Simulation summary

[r2SCAN] Ti12Co14Al33 [R-3m]: K0 = 150 GPa
[r2SCAN] AgPt3F18 [R-3]: K0 = 10 GPa
[r2SCAN+U] Ni8Nb15WO48 [P1]: K0 = 168 GPa
[r2SCAN] CdSb2O4 [P42/mbc]: K0 = 43 GPa
[r2SCAN] ZrCuGe2 [P4/nmm]: K0 = 126 GPa
[r2SCAN] Hf3Al3N [Fd-3m]: K0 = 153 GPa
[PBEsol] ScMo3 [P4/nmm]: K0 = 149 GPa
[r2SCAN+rVV10] AlVSi7O18 [P1]: K0 = 37 GPa
[r2SCAN] CsScIr5Si2 [P4/mmm]: K0 = 79 GPa
[r2SCAN] Ti8CN2 [C2/m]: K0 = 167 GPa
[r2SCAN] YbRhGaGe [Pnma]: K0 = 96 GPa
[r2SCAN] WMn2B4 [Immm]: K0 = 274 GPa